Calculated properties

* CSe2 in P4_2/mnm, No. 136: TASK (remark: doubtful) orientationally averaged effective hole mass (harmonic average) 1.224 m₀
* Mn3Ge in Pm-3m, No. 221: SevenNet-l3i5 (machine-learned potential) volume per atom 12.2 Å^3/atom
* Cu2CdSiS2Se2 in C2, No. 5: LDA volume per atom 19.8 Å^3/atom
* PbGe3 in P-4m2, -0.5% biaxial strain in the (110) plane: MGGAC electronic DOS in a window of about ±0.2 eV centered on the Fermi energy 0.017 states/eV per atom
* BaRuGeO6 in P312, No. 149: TASK electronic DOS in a window of about ±0.2 eV centered on the Fermi energy 0.408 states/eV per atom, spin polarization near the Fermi level 99.99 %, largest local spin magnetic moment μ_spin 1.505 μ_B
* In3GaAs2Sb2 in Pmm2: PBEsol Voigt–Reuss–Hill shear modulus 24.64 GPa, Young's modulus (Voigt–Reuss–Hill average) 63.59 GPa, Hill-averaged Poisson ratio 0.290, empirically estimated Vickers hardness 3.721 GPa, polycrystalline longitudinal elastic wave velocity vl 3.855 km s⁻¹, vt (polycrystal) 2.095 km s⁻¹
* Cd3MgS3Se in P4/mmm, No. 123: PBEsol elastic modulus C33 139.6 GPa, elastic modulus C44 35.16 GPa, Hill-averaged Poisson ratio 0.291, polycrystalline longitudinal elastic wave velocity vl 4.866 km s⁻¹, vt (polycrystal) 2.642 km s⁻¹, θD from elastic constants 323.5 K
* trirutile Fe2TeO6: optB88-vdW net magnetization 0.88 μB per atom
* trigonal BaSi2: PBEsol electronic DOS in a window of about ±0.2 eV centered on the Fermi energy 0.364 states/eV per atom, ⟨vF⟩ 5.924 10⁵ m/s
* IrCuAl2 in Cmme, No. 67, at a pressure of 1.5 GPa: HSE12s+SOC calculated energy gap 0.00 eV
* tetradymite-type Bi2Te2Se, [1-100] axis strained by +1.5%, remaining dimensions unchanged: LDA strain energy 1.813 meV/atom, applied uniaxial stress (σ > 0 for tension) 1.226 GPa
* Nb2Sn3Ge in Fdd2, +2.4% uniaxial strain along [001], other dimensions held: PET-MAD-S 1.6 (machine-learned potential) strain energy 5.535 meV/atom, applied uniaxial stress (σ > 0 for tension) 3.577 GPa
* NbPtSe2Te2 in P-3m1: rVV10 electronic DOS in a window of about ±0.2 eV centered on the Fermi energy 0.487 states/eV per atom, Voigt–Reuss–Hill shear modulus 24.79 GPa, Young's modulus (Voigt–Reuss–Hill average) 62.25 GPa, elastic modulus C11 119.9 GPa, elastic modulus C12 35.73 GPa, elastic modulus C13 25.14 GPa
* YIn3B4O12 in R32, No. 155, at a pressure of 16 GPa: PBEsol calculated energy gap 3.98 eV
* corundum-type In2O3: HLE16 (remark: doubtful) orientationally averaged effective hole mass (harmonic average) 2.080 m₀
* AlLuO3 in R-3c, No. 167: r2SCAN calculated energy gap 4.04 eV
* LaNi4Ag in F-43m, No. 216, in the unit cell of LaPt4Ag: SCAN electronic DOS in a window of about ±0.2 eV centered on the Fermi energy 1.019 states/eV per atom, spin polarization near the Fermi level -79.52 %, largest local spin magnetic moment μ_spin 0.623 μ_B
* PbMgSeTe in P2/m, No. 10: SOGGA volume per atom 26.8 Å^3/atom
* CrBiSe2 in R-3m, No. 166: HSE06 net magnetization 0.00 μB per atom
* Ti5Mo in Amm2, No. 38: r2SCAN E_f 0.03 eV/atom
* Ag7Cu3 in C2/m, No. 12: PBEsol bulk modulus K 129 GPa
* CCl3F3Ge in C2/m, No. 12: r2SCAN+D3(BJ)-ATM (remark: doubtful) electron effective mass 2.39 m₀
* C2H8FN4O4P in Cc, No. 9, -1.5% [001] uniaxial strain: PBEsol+D3 electron effective mass 3.59 m₀
* ScTe4 in P4/mcc, No. 124: OFR2 (remark: doubtful) electronic DOS in a window of about ±0.2 eV centered on the Fermi energy 0.350 states/eV per atom